Calculated properties

Within r²SCAN+rVV10 with PBEsol's Born charges and ε∞, rock-salt MgO with 6 Be for Mg in 16 formula units (lowest arrangement found, stress-free, space group P1, pseudocubic axes a ≤ b ≤ c, single domain at 0 K and fixed strain) (remark: this method missed its lab check; the rock-salt cell is probably only metastable; the rock-salt cell is far from its ideal form; r2SCAN+rVV10 misses the rise in permittivity seen in real (Be,Mg)O films) is found to have a static dielectric constant along c of 22.0.